Simulation summary

[ωB97M-V//r²SCAN+rVV10] amorphous HfO2 with 6.7 OH per nm², HfCl4 adsorbed on a full inhibitor layer of butyl(dimethylamino)dimethylsilane (bound by SiMe2(nBu)(NMe2) + H* → SiC6H15* + C2H7N; 2.5 per nm²), 1.19 nm² cell (remark: not checked against measurements; one patch of a glass that a learned potential made): adsorption energy of the intact molecule, negative when bound = -0.55 eV
[optB88-vdW//r²SCAN+rVV10] bare TiN(100), MoO2Cl2 adsorbed on a full inhibitor layer of hexafluoroacetylacetone (enol) (bound by Hhfac → C5HO2F6* + ½ H2; 2.8 per nm²), less one molecule per cell,, 1.78 nm² cell (remark: not checked against measurements; its electronic state is in doubt): adsorption energy of the intact molecule, negative when bound = -2.57 eV
[r²SCAN+rVV10] amorphous SiO2 with 4.1 OH per 100 Å² of surface, MoCl5 adsorbed on a full inhibitor layer of octylphosphonic acid (bound by OctPO3H2 + OH* → PC8H18O3* + H2O; 4.1 per nm²), surface cell area 1.45 nm² (remark: not checked against measurements; one patch of a glass that a learned potential made; the slab has a lower form): adsorption energy of the intact molecule, negative when bound = -0.56 eV